Computed values

Compound  Space group  Case  Method  Remark  Result
amorphous InGaZnO4 of low density (5.24 g/cm³)  -  In atom (neighbours O at 2.00, 2.04, 2.13 and 2.15 Å; nearest metal Ga at 3.07 Å; 5.13 Å from the defect) at an O vacancy (charge +1; the missing O was bonded to 1 In and 2 Zn; nearest metals Zn at 2.1 Å, Zn at 2.2 Å, In at 2.2 Å, Zn at 3.5 Å and In at 5.0 Å)  r2SCAN  not checked against measurements; a learned potential made the glass; this method's Ga and In couplings were 30 to 70% too small in two measured radicals; the isotropic part lacks core polarization; this form is never the stable one in HSE06  Fermi contact term for ¹¹⁵In 131 MHz; principal hyperfine parameter A$_{ii}$ of ¹¹⁵In (smallest in magnitude) 130 MHz; principal value of A(¹¹⁵In) with the second-largest magnitude 131 MHz; A$_{max}$(¹¹⁵In) (hyperfine principal value of largest magnitude) 132 MHz
interfacial S at coincident Mo(110)/3C-SiC(111) (Si-terminated)  -  preferred interstitial site, one solute in every 0.84 nm², 6:5 surface cells coincident, 19.5° twist, SiC lattice strained by 2.3% and 0.2%  r2SCAN  not checked against measurements; an idealized interface, with no sites tried inside the SiC  dopant or impurity segregation energy, bulk Mo substitutional site as zero (negative if trapped) -1.78 eV
gas-phase NbOBr$_2$ fragmenting into NbBr$_2$ and atomic oxygen  -  -  CCSD(T)//ωB97X-D3(BJ)  not checked against measurements; some of this molecule's thresholds have a large triples correction  BDE(0 K) 7.47 eV
the gas-phase reaction Pt(tfac)2 → Pt(tfac) + tfac  -  tfac: trifluoroacetylacetonato  r2SCAN-D4//PBE0-D3(BJ)  not checked against measurements  reaction enthalpy for bond cleavage at 298 K 483.9 kJ/mol
CF$_2$ adsorption complex on clean Cu(111)  -  undissociated, 1.14 molecules/nm²  vdW-DF2  the same calculation in r2SCAN+rVV10 missed its lab check  adsorption energy, negative when adsorption is favourable -1.00 eV
hydroxylated ($\bar{1}$11) surface of monoclinic HfO$_2$ with 2.3 terminal OH/nm² and 2.3 bridging OH/nm²  -  band of the bend of OH bonded to Hf (one mode per cell) at the reacting site before the step OH* + EtSH → SEt* + H2O, 1.3 nm² surface cell  PBEsol  such values missed their lab check in r2SCAN+rVV10  harmonic vibrational frequency 685 1/cm
reaction 2 Co(acac)2(g) + 9 Al(N(CH3)2)3(g) → Co2Al9(s) + 4 CH3CHCH2(g) + 19 CH3NCH2(g) + 4 C2H4(g) + 8 HCN(g) + 8 CO(g) + 47/2 H2(g)  -  acac: acetylacetonate  optB88-vdW//rev-vdW-DF2  this method missed its lab check, putting depositions too far uphill  ΔE$_{el}$ for the reaction 56.78 eV; free energy change of the reaction at 200 °C, 1 bar of each gas 9.41 eV; free energy change of the reaction at 300 °C, 1 bar of each gas 1.20 eV; free energy change of the reaction at 400 °C, 1 bar of each gas -7.05 eV
antiparallel SnS$_2$ bilayer at the midpoint of the sliding path from AbC AcB to AbC BaC  -  -4% in-plane biaxial strain, sites labeled bottom to top, uppercase for anions and lowercase for cations  optB86b-vdW  not checked against measurements; sensitive to the choice of valence shells  energy referenced to the AbC AcB stacking order 14.31 meV per unit cell; van der Waals gap (distance between facing atomic planes) 3.143 Å
amorphous In-Zn oxide (In:Zn = 1:1)  -  In atom (bonded to 6 O at 2.10 to 2.26 Å), defect-free, quenched sample 4  r2SCAN with semicore states  such values missed their lab check, which had only other elements; a learned potential made the glass  QCC C_Q for In-115 151 MHz
reaction Mo(N(CH3)2)4(g) + 8 O2(g) → Mo(s) + 8 CO2(g) + 12 H2(g) + 2 N2(g)  -  -  optB88-vdW//rev-vdW-DF2  this method missed its lab check, putting depositions too far uphill  ΔE$_{el}$ for the reaction -28.92 eV; free energy change of the reaction at 200 °C, 1 bar of each gas -38.58 eV; free energy change of the reaction at 300 °C, 1 bar of each gas -40.13 eV; free energy change of the reaction at 400 °C, 1 bar of each gas -41.72 eV
SiO2 on Si(111)  -  O atom (bonded to 2 Si at 1.62 to 1.64 Å with an angle of 148°; 4.3 Å from the defect's centre; 1.0 Å into the amorphous SiO2 from the interface) at interstitial H (charge +1; 2.6 Å into the Si from the interface) in a stack  HSE06 ΔSCF  atoms' shifts narrowly missed their lab check; one small model of the interface  O 1s CLS vs. the same atom with the defect absent 0.38 eV
gas-phase dissociation AlCl2(SMe)⁻ → AlCl(SMe)⁻ + Cl  -  -  ωB97M-V//ωB97X-D3(BJ)  not checked against measurements  0 K dissociation energy 3.85 eV
gas-phase ion-pair formation e⁻ + GeH2(CF3) → GeH2⁺ (as loosely held pieces) + CF3⁻ + e⁻  -  -  PBE0-D3(BJ)//ωB97X-D3(BJ)  not checked against measurements  thermodynamic threshold (T = 0 K) 9.37 eV
Ag  Fm-3m  slip by 1/6[11-2] on (111), under 3% compressive strain along the plane's normal, counting the work against that constant stress  PBEsol on r2SCAN geometries  not checked against measurements  unstable stacking energy, atoms relaxed only perpendicular to the fault plane 163 mJ/m²; generalised stacking fault energy at complete slip, with relaxation restricted to the normal direction 32.5 mJ/m²
polar o-Hf$_{0.5}$Zr$_{0.5}$O$_2$ with 6.25% of the cations replaced by Sc and 1.56% of the O sites left vacant as compensation  -  (111) film with ε$_{xx}$ = ε$_{yy}$ = -2% in the film plane, one Hf$_{15}$Zr$_{15}$Sc$_2$O$_{63}$ SQS supercell, all polar units switched together via the tetragonal phase  r2SCAN  the same calculation in r2SCAN+rVV10 missed its lab check; real films switch at far lower fields  E$_c$,int from the path's maximum slope, forward direction 9.7 MV/cm; homogeneous-switching coercive field from the path's steepest slope, backward 8.5 MV/cm
α-quartz SiO2(0001) with 9.7 geminal silanols per nm², after replacing 6.3 OH per nm² by F  -  1.44 nm² cell  RPBE//r2SCAN+rVV10  -  surface-modification-induced change in vacuum level relative to the electrostatic potential at the slab center 0.47 eV
SiMe3Cl adsorbed on hydroxylated α-Al2O3(0001), with 15.3 bridging OH per nm²  -  undissociated, 0.73 molecules/nm²  r2SCAN+rVV10  -  net QTAIM charge of the adsorbate 0.01 e; adsorbate-induced shift of the vacuum level -0.15 eV
the second intermediate in the aqueous cleavage of the Si-Si bond of SiH-Si under the dimer of a nine-atom cage cut from Si(100) and capped with H (a cluster model of silicon) by OH⁻  -  3 further explicit waters, etchant at 1 mol/L, associative path; at this point: with the bond broken and a new group on the center  ωB97M-V/SMD//B3LYP-D4  -  charge of the central Si in Knizia's intrinsic atomic orbital scheme 0.68 e; IAO atomic charge on the departing Si atom -0.30 e; Wiberg bond order of the new Si–O bond 0.73
Hf$_{0.5}$Zr$_{0.5}$O$_2$ + 6.25 at.% La (cation basis), orthorhombic Pbca, antipolar, with 1.56% of O sites empty to balance the dopant charge  -  Hf$_{15}$Zr$_{15}$La$_2$O$_{63}$ SQS supercell, one configuration, matched to the polar phase's (111) plane at -2% biaxial strain, own lowest-energy orientation  LDA  not checked against measurements  minimum pseudocubic lattice parameter 4.959 Å; intermediate edge length of the pseudocubic cell 5.017 Å; pseudocubic long-axis length 5.184 Å
gas-phase reaction SiI4 + H2O → SiI3(OH) + HI  -  -  transition-state theory on PBE0-D3(BJ)  not checked against measurements; the barrier from the reactants' complex may be much higher  log10 of the reaction frequency per molecule (s⁻¹) in 100 Pa of co-reactant at 200 °C -5.1; log10 of the reaction frequency per molecule (s⁻¹) in 100 Pa of co-reactant at 300 °C -3.7; log10 of the reaction frequency per molecule (s⁻¹) in 100 Pa of co-reactant at 400 °C -2.6
HCl* → Cl* + H* on Rh(111)  -  -  r2SCAN+rVV10//rev-vdW-DF2  not checked against measurements; the slab's lower magnetic state isn't used  reaction energy with each species adsorbed separately -1.73 eV
amorphous oxide with a metal composition of In:Ga:Zn = 1:1:2  -  Zn atom (bonded to 4 O; 2.85 Å from the defect) at an O vacancy holding one H (charge +1; as H on metal; the missing O was bonded to 1 In and 2 Zn; nearest metals Zn at 1.8 Å, Zn at 1.9 Å, In at 2.8 Å, Zn at 2.8 Å and Zn at 3.3 Å)  r2SCAN  such values missed their lab check; a learned potential made the glass  C_Q (e²qQ/h) of ⁶⁷Zn -10.8 MHz; asymmetry parameter of the nuclear quadrupole interaction 0.81
SiMe3(OH) adsorbed on bare NiSi(010), in the setting Pnma, whose b is the shortest axis  -  undissociated, 0.89 molecules/nm²  vdW-DF2  the thin slab distorts; the surface is metastable, as it has a lower form  shortest O-Si bond length between adsorbate and surface 1.92 Å
wurtzite GaN  P63mc  Sc on Ga's site next to a vacancy of N, net spin 1 μB at charge +2 and 0 μB at charge +1  r2SCAN  one charge would lose its carrier to a band; such values missed their lab check  effective phonon energy ħΩ in charge state +2, along the +2/+1 configuration coordinate 19 meV; Franck–Condon energy E$_{FC}$ in final charge state +1, from the ground-state geometry of initial charge state +2 0.79 eV; dimensionless Huang–Rhys coupling constant S for the defect relaxing in charge state +1 from its charge +2 geometry 30; effective phonon energy ħΩ in charge state +1, along the +2/+1 configuration coordinate 23 meV; emission FWHM at 0 K for electron capture in charge state +2 0.39 eV